Computed values

Q: What does GGA-PBEsol give for the (211) surface of Cu2OTi3 [#213]?
A: The surface energy is 2.18 J/m².

Q: What does HSE give for Cu2InBS4 [I-4]?
A: The formation energy is -0.53 eV per atom.

Q: What does r²SCAN give for CN3Ti4 [#221]?
A: The bulk modulus is 290 GPa.

Task: estimate the r²SCAN result for GdI6Tl3 [#5].
Answer: formation energy -1.10 eV per atom

Q: What does r²SCAN give for InNb3O9 [#11]?
A: The volume is 12.0 Å³ per atom.

Q: What does r²SCAN give for interstitial He in MgHf4N5 [I4/m]?
A: The binding energy of one added He atom is -4.09 eV, the volume that one added He atom takes up is 5.5 Å³ and the change of the cell's net moment with one He atom added is 0.00 μB.

Task: estimate the r²SCAN result for SrLa2Sc2O7 [I4/mmm].
Answer: formation energy -3.65 eV per atom

Q: What does r²SCAN give for Pd2Te3 [#166]?
A: The density is 8.18 g/cm³, the energy above competing phases is 23 meV/atom, the cohesive energy is 3.33 eV/atom and the states at Fermi level is 0.37 per eV per atom.